{"formula": "o-HfO2", "sg": "Pca2_1", "case": "Lu_Hf", "xc": "HSE06", "remark": "the host may rearrange around Lu_Hf(+1); shallow levels aren't counted", "highest stable charge state q_max [e]": 1}
{"formula": "Ca2ZnN2", "sg": "I4/mmm", "case": "H_i", "xc": "HSE06", "(-1/+1) CTL above the VBM [eV]": 1.21, "(-1/+1) CTL below the CBM [eV]": 0.44}
{"formula": "CsKZrS3", "sg": "C2/c", "case": "self-trapped electron", "xc": "r²SCAN+rVV10", "self-trapping energy E_ST [eV]": 0.32, "trap level below the conduction band edge [eV]": 0.90, "lattice deformation energy [eV]": 0.58, "hopping energy barrier E_hop [eV]": 0.04}
{"formula": "Sr2GeO4", "sg": "P2_1/c", "case": "(011) slab, O termination above O, O and Ge, from the bulk band edges", "xc": "r2SCAN", "ionisation energy [eV]": 6.56}
{"formula": "TaCrP", "sg": "Pnma", "case": "(001) surface, ending in Ta over P", "xc": "r2SCAN", "on-site magnetic moment μ of the outermost Cr atoms [μB]": 2.10}
{"formula": "BaLa2MnS5", "sg": "I4/mcm", "case": "(101) slab, S termination above BaMn, from the bulk band edges", "xc": "r2SCAN", "electron affinity χ [eV]": 2.80}
{"formula": "PrNi4B", "sg": "P6/mmm", "case": "(10-11) surface, ending in Ni over Ni and 2 Ni", "xc": "r2SCAN", "work function [eV]": 4.49}
{"formula": "Mg3HgS4", "sg": "P-43m", "case": "N_S", "xc": "r²SCAN with HSE06 band edges", "emission FWHM at room temperature for electron capture in charge state 0 [eV]": 0.46}
{"formula": "CaGe4O9", "sg": "C2", "case": "(20-1) slab, O termination above Ge", "xc": "r2SCAN", "mean E_surf [J m⁻²]": 1.21, "position of filled surface states above the valence band edge [eV]": 0.75, "depth of empty surface states below the conduction band minimum [eV]": 0.25, "half the trace of the mean surface stress tensor (tensile positive) [N/m]": 0.6}
{"formula": "GaP2O6F", "sg": "C2/c", "case": "(021) slab, O termination above PO2F", "xc": "r2SCAN", "displacement of surface oxygen atoms away from the middle of the slab [Å]": 0.28}
{"formula": "Cu(SCN)2", "sg": "P-1", "case": "(101) slab, Cu(SCN)2 termination above Cu(SCN)2, from the bulk band edges", "xc": "HSE06", "electron affinity χ [eV]": 4.73}
{"formula": "Sr2ZrTe4", "sg": "Pbam", "case": "(010) surface, ending in Sr over Te and, on the other side, ending in Te over Zr", "xc": "r²SCAN+rVV10", "mean E_surf [J m⁻²]": 0.49, "half the trace of the mean surface stress tensor (tensile positive) [N/m]": 0.3}
{"formula": "SrMg3TiN4", "sg": "I4_1/a", "case": "H_i, under the most favorable growth conditions for the defect", "xc": "r²SCAN with HSE06 band edges", "defect formation enthalpy with the Fermi energy at midgap [eV]": 0.98}
{"formula": "Ag2GaAlTe4", "sg": "I-4", "case": "Si_Al", "xc": "HSE06", "remark": "further charges may be stable", "(-1/+1) CTL above the VBM [eV]": 1.33, "(-1/+1) CTL below the CBM [eV]": 0.31}
{"formula": "Na2MgSi5O12", "sg": "P2/c", "case": "Na on Mg's site", "xc": "HSE06", "(-1/0) CTL above the VBM [eV]": 1.06, "(-1/0) CTL below the CBM [eV]": 5.94}
{"formula": "TlHCO2", "sg": "Pnna", "case": "N on O's site", "xc": "r²SCAN with HSE06 band edges", "no-phonon line energy for electron trapping by the defect in charge state 0 [eV]": 2.59, "Franck-Condon shift d_FC for capture of an electron by a center of charge 0 [eV]": 0.88, "⟨ħω⟩ (e⁻ capture, initial q = 0) [meV]": 79, "classical barrier for electron capture by multiphonon emission at a center of charge 0 [eV]": 0.83, "PL peak position for radiative electron capture by the 0 charge state [eV]": 1.71, "emission FWHM at room temperature for electron capture in charge state 0 [eV]": 0.65}